DFT results

Task: estimate the r2SCAN molecular dynamics result for one impact of a neutral 35 eV Ar atom on free monolayer of h-BN (incident along the normal, on a line that passes 0.71 Å from B at the top and 0.73 Å from N at the top, slab at 0 K, depths below the host's highest atom, negative above it) (remark: one trajectory, not a mean).
Answer: projectile's kinetic energy 64.5 fs into the simulation 0.32 eV, projectile's kinetic energy 105 fs into the simulation 0.49 eV, projectile's kinetic energy 141.1 fs into the simulation 0.64 eV, projectile's kinetic energy 176 fs into the simulation 0.75 eV and projectile's kinetic energy 208 fs into the simulation 0.78 eV

Task: estimate the hybrid DFT (HSE06) result for tetragonal (P42/nmc) ZrO2 with Y on 6.25% of the cation sites and Cl on 3.12% of the anion sites (stress-free, one quasi-random Zr30Y2O62Cl2 cell) (remark: the same calculation in r2SCAN+rVV10 missed its lab check; the tetragonal cell is distorted, and is tetragonal only on average; linear only in small fields).
Answer: ε_r^S (static, mean) 39.6, minimum principal static dielectric constant (clamped, constant strain) 20.9, intermediate principal value of the clamped static dielectric tensor 45.4 and maximum principal static dielectric constant, strain-clamped 52.4

Q: What does collision-limit rate theory on PBE0-D3(BJ)//ωB97X-D3(BJ) give for the gas-phase reaction of NiCl2 with (CH3)2NNH2 giving Ni(CH3N(CH3)NH)Cl and HCl (remark: the same calculation in ωB97M-V missed its lab check on rates; no saddle was found, and the real rate may be far lower; a ground state's spin is unsure; the pair may be trapped as a complex)?
A: The upper bound on log10 k_HPL at 100 °C (k in cm³/molecule/s) is -15.0, the upper bound on log10 k_HPL at 200 °C (k in cm³/molecule/s) is -13.8, the upper bound on log10 k_HPL at 300 °C (k in cm³/molecule/s) is -12.9 and the upper bound on log10 k_HPL at 400 °C (k in cm³/molecule/s) is -12.4.

Task: estimate the r2SCAN on HSE06 geometries result for an oxygen–germanium divacancy (V_O–V_Ge) in hexagonal GeO2 (charge +1, spin 1/2, about C1 symmetry, nucleus: O with 2 Ge at 1.74 to 1.75 Å, 2.87 Å from the atom with the most spin) (remark: in a test radical the isotropic part was over 25% off the all-electron value).
Answer: a_iso(¹⁷O) -13.9 MHz and A_dip(¹⁷O) (A∥ = A_iso + 2A_dip) -3.44 MHz

Q: What does rev-vdW-DF2 give for solid Cr(C11H14)(CO)3 (C11H14 has SMILES CC1Cc2ccccc2C1C) (molecular crystal, space group P212121, 4 formula units per primitive cell) (remark: this method missed its lab check on differences between like compounds; melting and decomposition are ignored; this method overstates metal-organics' vapor pressures, on average over tenfold; this functional's sublimation energies depend on the pseudopotentials)?
A: The decadic logarithm of the saturation pressure p_sat in Pa at 25 °C is -2.0, the decadic logarithm of the saturation pressure p_sat in Pa at 50 °C is -0.5, the decadic logarithm of the saturation pressure p_sat in Pa at 100 °C is 1.8, the decadic logarithm of the saturation pressure p_sat in Pa at 150 °C is 3.5 and the subl. temp. (VP = 1 mmHg) is 382 K.

Task: estimate the harmonic transition-state theory on RPBE//rev-vdW-DF2 result for SiH3N(CH3)2* → SiH2N(CH3)2* + H* on the Ni-terminated (100) surface of δ-Ni2Si (b < a < c setting) with 3.8 N(CH3)2/nm² preadsorbed (1.05 nm² cell) (remark: the surface itself rearranges; the layer rearranges into a higher form than its reference, and a lower one may exist; may be too fast, as any rise to the separated fragments isn't counted).
Answer: log10 of the reactive sticking coefficient at 300 °C, neglecting site blocking by the layer -9.3

Task: estimate the DFT (r2SCAN) result for an O atom (bonded to 3 In; 3.66 Å from the defect) at an O vacancy (charge 0; the missing O was bonded to 3 In; nearest metals In at 1.9 Å, In at 2.0 Å, In at 2.3 Å, In at 2.5 Å and In at 3.4 Å) in non-crystalline In2O3 (remark: not checked against measurements; a learned potential made the glass; it may ionize in a larger cell; includes a lasting rearrangement of the glass; with the core hole its sign may differ).
Answer: O 1s binding energy shift in the initial-state approximation, relative to the O mean in the pristine film 0.04 eV and change in the atom's initial-state O 1s binding energy on introducing the defect -0.01 eV

Q: What does rev-vdW-DF2 give for Hf(NH2)Br3(a) → Hf(NH)Br3(a) + H(a) on HfN(100)-Hf/N (remark: this method missed its lab check)?
A: The barrier height from the adsorbed reactant to the transition state is 1.37 eV.

Task: estimate the DFT (r2SCAN) result for a hydrogen–strontium defect pair (H_i–Sr_La) in rhombohedral AlLaO3 [R-3c] (charge 0).
Answer: net Bader charge of one oxygen atom located 3.5 Å from the centre of the defect -1.56 e, ⟨q_Bader⟩ over 2 O atoms at 3.7 Å from the defect centre -1.56 e and net Bader charge of one oxygen atom located 4.1 Å from the centre of the defect -1.57 e

Q: What does rev-vdW-DF2 give for an ordered monolayer of the carboxylic acid C9H18O2 (R-COOH → RCOO* + ½ H2, R = octyl) on bare Pd(111) substrate (4.36 molecules per nm², 2 per cell) (remark: this kind of calculation missed its lab check; r2SCAN+rVV10's magnetism here may be an artefact; such tilts were far too large)?
A: The average cant angle of the tails, measured from the surface normal is 40.5 °.

Task: estimate the DFT (r2SCAN) result for C in place of Si at the coincident-lattice interface between the Si-terminated (111) face of NiSi2 and the N-terminated (111) face of TiN (one solute atom per 0.88 nm², matched at 7:12 surface cells, rotated by 10.9°, TiN strained by -2.8% and -2.8%) (remark: not checked against measurements; an idealized interface, with no sites tried inside the TiN; the solute relaxes over 1 Å off that site).
Answer: segregation energy from its most stable form, off the lattice sites beside an empty Si site, in bulk NiSi2 (negative if bound) (most stable site) -1.42 eV

Task: estimate the HSE06 ΔSCF on r2SCAN+rVV10 geometries result for an F atom (in C5HF6O2; bonded to C; one of 6 alike) of reacted hexafluoroacetylacetone (enol) (split into C5HF6O2 (on Hf) and H (on O)) on surface-hydroxylated m-HfO2(001) (7.6 OH_br/nm²) (coverage 0.95 per nm²) (remark: not checked against measurements; other products may be lower).
Answer: F 1s binding energy shift with respect to F bonded to C in Hhfac vapor, average of 6 like atoms -1.22 eV

Q: What does RPBE give for tetragonal MoSi2(110) ∥ wurtzite AlN(000-1) (N-terminated) coincidence interface with Cl on an Si site (one solute atom per 0.71 nm², matched at 4:9 surface cells, rotated by 0.1°, AlN strained by -2.8% and -3.1%) (remark: the same calculation in r2SCAN missed its lab check; an idealized interface, with no sites tried inside the AlN; the conductor would break within itself first; the fracture surfaces are metastable; includes a transfer of charge that parted faces wouldn't have)?
A: The Δ(2γ_int) per solute atom in the Rice-Wang model, solute on the AlN fracture surface (negative = embrittling) is -1.55 eV.

Task: estimate the r2SCAN+rVV10 with PBEsol's Born charges and ε∞ result for Zn/La co-doped BaTiO3 perovskite (1 Zn replacing Ti and 2 La replacing Ba per 8 f.u.) (lowest arrangement found, stress-free, space group Cm, pseudocubic axes a ≤ b ≤ c, single domain at 0 K and fixed strain) (remark: this method missed its lab check; the cell is polar, so this may be a frozen ferroelectric's response).
Answer: average static dielectric constant 126, ε_s along a 275, static dielectric constant along b 51.7 and ε_c(0) 51.7

Task: estimate the ωB97M-V/SMD//B3LYP-D4 result for Y–O bond cleavage by H3PO4 in the yttrium silicate cluster model Y(OH)2(H2O)-OSi(OH)3 in aqueous solution (3 further explicit waters, etchant at 1 mol/L, a path on which the metal first binds the new group) (remark: this method missed its lab check; includes the metal's uptake of water; the metal may hold too few waters; forms with a further bridge, which can be much lower, were left out).
Answer: ΔG(separated reactants → product complex) at 25 °C -125.5 kJ mol⁻¹

Q: What does transition-state theory on RPBE give for a single Ni adatom at a step along the close-packed direction of Ni(100) (remark: the same calculation in r2SCAN+rVV10 missed its lab check on barriers)?
A: The terrace site-to-site jump frequency per path at 25 °C is 3.1 s⁻¹, the terrace site-to-site jump frequency per path at 100 °C is 830 s⁻¹, the terrace site-to-site jump frequency per path at 250 °C is 480000 s⁻¹ and the terrace site-to-site jump frequency per path at 400 °C is 1.6e+07 s⁻¹.

Q: What does r2SCAN ΔSCF on r2SCAN+rVV10 geometries give for a Zn atom (bonded to 2 C, and to 2 Cu of the surface) of intact adsorbed ZnEt2 on adsorbate-free Cu(111) (coverage 0.67 per nm²) (remark: not checked against measurements; at best metastable, as a reacted form is lower)?
A: The work-function-corrected Zn 2p3/2 core-level shift relative to Zn bonded to 2 C in gaseous ZnEt2 (adsorbate-free surface Φ added) is -2.40 eV, the initial-state part of the Zn 2p3/2 shift (relative to Zn bonded to 2 C in gaseous ZnEt2, after adding the adsorbate-free surface's work function) is 0.83 eV and the final-state (screening) part of the Zn 2p3/2 shift (relative to Zn bonded to 2 C in gaseous ZnEt2, after adding the adsorbate-free surface's work function) is -3.23 eV.

Task: estimate the DD-PBE0 on HSE06 geometries result for a hafnium–iron defect pair (Hf_Ga–Fe_Ga) in monoclinic Ga2O3 (charge +1, spin 5/2, on the Ga site with 6 O at a mean 2.00 Å and the Ga site with 6 O at a mean 2.00 Å, about C1 symmetry, nucleus: Ga with 4 O at 1.83 to 1.86 Å, 3.29 Å from the atom with the most spin).
Answer: ⁶⁹Ga quadrupolar coupling constant C_Q 13.6 MHz and spin density integrated over the atom's Voronoi cell 0.006 electrons

Task: estimate the transition-state theory on RPBE//r2SCAN+rVV10 result for the reaction O-SiH3* + AcOH → O-SiH2(OAc)* + H2 (co-reactant's ligand exchange; following O-H* + SiH3(NiPr2) → O-SiH3* + HNiPr2; the grafted Si is bonded to one O of the surface) on (101) face of α-cristobalite (SiO2) bearing 4.9 single silanols (≡Si–OH) per square nanometre (1.63 nm² cell) (remark: r2SCAN+rVV10 missed its lab check on barriers).
Answer: log10(r/s⁻¹) per free site from the gas at 1 Torr and 100 °C -15.3, log10(r/s⁻¹) per free site from the gas at 1 Torr and 200 °C -12.2, log10(r/s⁻¹) per free site from the gas at 1 Torr and 300 °C -10.1, log10(r/s⁻¹) per free site from the gas at 1 Torr and 400 °C -8.7, log10 k for the surface reaction of the adsorbed reactant (k in s⁻¹, 100 °C) -6.2 and log10 k for the surface reaction of the adsorbed reactant (k in s⁻¹, 200 °C) -2.5

Task: estimate the r2SCAN + T-matrix result for Ce on Ga's site in ZnInGaO4 [R3m] (ordered model, charge +1) (remark: not checked against measurements; the defect's scattering is probably a little low; a charged defect's resonance can depend on the cell's size; the real, disordered material conducts heat much less well).
Answer: minimum resonant phonon-scattering frequency, sharp or broad, from the phase shifts δ(ω) 2.3 THz

Task: estimate the PBEsol on HSE06 geometries result for a niobium–lanthanum defect pair (Nb_Zr–La_Zr) in m-ZrO2 (charge +1, spin 1/2, about C1 symmetry, nucleus: Zr with 7 O at 2.03 to 2.51 Å, 2.51 Å from the atom with the most spin) (remark: a lower, rearranged state exists; the isotropic part is numerically unsure by about 3 MHz; the isotropic part lacks core polarization).
Answer: ⁹¹Zr Fermi contact term A_iso 8.73 MHz

Task: estimate the PBEsol on rescaled r2SCAN geometries result for an extra C atom in amorphous W4N (in one cell, at the most stable site, with nearby atoms W 2.05, W 2.06, W 2.15, W 2.17, W 2.31, W 2.36 Å away, without zero-point energy) (remark: not checked against measurements; the glass itself settled at a site, which makes this unsure; a cell of the glass isn't fully settled; a most stable site has a host atom moved to another place, and a lower one may have been missed; a learned potential made the glass).
Answer: per-atom solution energy at the ground-state site, relative to diamond -0.75 eV

Q: What does transition-state theory on RPBE with PBEsol's prefactor give for a single adatom of Mg at a step of type A (square microfacet) on Pt(111) (remark: the same calculation in r2SCAN+rVV10 missed its lab check on barriers; the prefactor is assumed, and may be tenfold off)?
A: The single-path rate of adatom descent at the step via atomic exchange at 25 °C is 19000 s⁻¹, the single-path rate of adatom descent at the step via atomic exchange at 100 °C is 860000 s⁻¹, the single-path rate of adatom descent at the step via atomic exchange at 250 °C is 6.6e+07 s⁻¹ and the single-path rate of adatom descent at the step via atomic exchange at 400 °C is 7.4e+08 s⁻¹.

Task: estimate the PBEsol on r2SCAN+rVV10 geometries result for a capacitor at V = 0 (film: wurtzite ZnO (0001), both electrodes: TiN (111) with Ti termination) (8 cation planes thick, rock-salt TiN strained to fit the film, single domain) (remark: the same calculation in r2SCAN+rVV10 missed its lab check; an interface reacted; sensitive to the k-mesh; carriers spilled into the film in r2SCAN+rVV10, so barriers and fields reflect a pinned band edge, not the interface; includes any change in the interface's bonding).
Answer: change in electron Schottky barrier height on polarization reversal (P away from minus toward the electrode) -0.43 eV

Q: What does rev-vdW-DF2 give for a single As-for-Ti substitution 0.8 Å under the mixed Si–Ti termination of TiSi(210) (axes b < c < a, As relaxes off the site)?
A: The vertical position of As above the clean surface's outermost atoms is 0.96 angstrom, the distance of As from the ideal lattice position is 2.11 angstrom, the closest arsenic–silicon contact distance is 2.48 angstrom, the closest arsenic–titanium contact distance is 2.53 angstrom, the AIM atomic charge q_As is -0.51 e and the Δr_max (host atoms) is 0.17 angstrom.

Q: What does r2SCAN with HSE06 band edges give for interstitial argon (Ar_i) in monoclinic Al7BN8 [Cm] (an ordered alloy) (remark: the carriers may be the host's own; a lower state may be missing; the guest may have taken a host atom's site; the host's gap may be too narrow)?
A: The ε(2+/0) − E_v is 2.47 eV and the E_c − ε(2+/0) is 2.62 eV.

Task: estimate the HISS result for S replacing a dangling-bond N atom whose three back-bonds go to Ga, near the SiO2/Al0.25Ga0.75N interface on the polar faces of Al0.25Ga0.75N (1.1 Å into the Al0.25Ga0.75N from interface 2, the N face, (000-1), of Al0.25Ga0.75N against SiO2) (remark: one site in one model; a metastable level in HSE06; the carrier is trapped on other atoms nearby; the same calculation in HSE06 missed its lab check).
Answer: Fermi level position above the Al0.25Ga0.75N VBM where the stable charge state changes between +2 and +1 0.01 eV and Fermi level position above the Al0.25Ga0.75N VBM where the stable charge state changes between +1 and 0 0.97 eV

Q: What does DFT (r2SCAN) give for a Ga atom (bonded to 4 O at 1.84 to 1.88 Å) (the lower in coupling of 2 such) in amorphous In-Ga-Zn oxide (In:Ga:Zn = 1:1:4) (defect-free, quenched sample 6) (remark: such values missed their lab check; a learned potential made the glass)?
A: The quadrupole interaction constant C_Q of the ⁷¹Ga nucleus is 9.9 MHz and the EFG asymmetry parameter η is 0.83.

Q: What does DFT (r2SCAN) give for an In atom (bonded to 6 O; 3.92 Å from the defect) at interstitial H (charge -1; as H on metal; nearest metals In at 1.8 Å, Zn at 2.7 Å, In at 2.9 Å, In at 3.3 Å and Ga at 3.3 Å) in a-In–Ga–Zn–O with cation ratio In:Ga:Zn = 10:1:1 (remark: such values missed their lab check, which had only other elements; a learned potential made the glass; the structure isn't a minimum in HSE06; usually not the lowest form at this charge)?
A: The C_Q (e²qQ/h) of ¹¹⁵In is -195 MHz and the EFG asymmetry parameter η is 0.35.

Task: estimate the rev-vdW-DF2 result for HCl_ad on the CoAl(110) facet terminated by both Al and Co and already bearing H adatoms at an areal density of 6.6 nm⁻² (0.91 nm² cell) (remark: this method missed its lab check on clean surfaces).
Answer: adsorption energy, with more negative values meaning stronger binding -0.27 eV and change in adsorption energy relative to the clean surface (positive = weaker binding) -0.01 eV

Task: estimate the DFT (r2SCAN) result for an O atom (bonded to 3 In; 2.70 Å from the defect) at an O vacancy holding two H (charge 0; as two H on metals; the missing O was bonded to 2 In and 2 Zn; nearest metals In at 2.1 Å, Zn at 2.3 Å, In at 2.4 Å, Zn at 2.6 Å and Zn at 3.7 Å) in a-In–Ga–Zn–O with cation ratio In:Ga:Zn = 5:1:3 (remark: not checked against measurements; a learned potential made the glass; with the core hole its sign may differ).
Answer: O 1s binding energy shift in the initial-state approximation, relative to the O mean in the pristine film -0.56 eV and change in the atom's initial-state O 1s binding energy on introducing the defect -0.21 eV

Q: What does rev-vdW-DF2 give for the reaction Rh(C2H4)2(acac)* → Rh(CH3C(O)CHC(CH2)O)(C2H4)2* + H* on Rh(211) precovered with 7.9 O per nm² (1.78 nm² cell, acac: acetylacetonate) (remark: this method missed its lab check on clean surfaces' barriers; the surface itself rearranges; it binds differently on the clean surface)?
A: The E_TS(covered) − E_TS(clean), both relative to the gas phase is 2.29 eV.